First-principles data

When oP10-CrB$_{4}$ (temperature: 600 K) is calculated with r²SCAN, the upper cut-off frequency enclosing 50% of the integrated spectral thermal conductivity κ(ω) is 197 cm-1 and the upper cut-off frequency enclosing 90% of the integrated spectral thermal conductivity κ(ω) is 422 cm-1. We ran r2SCAN with spin–orbit coupling on holes in YCo(CN)6 (P63/mmc) (remark: The holes are so heavy that they may hop rather than move in bands, which the calculation assumes) and found that its thermopower at 300 K for a doping level of 1e+18 cm⁻³ is 717 μV K⁻¹, its thermopower at 300 K for a doping level of 1e+19 cm⁻³ is 518 μV K⁻¹, its thermopower at 300 K for a doping level of 1e+20 cm⁻³ is 320 μV K⁻¹ and its thermopower at 300 K for a doping level of 1e+21 cm⁻³ is 124 μV K⁻¹.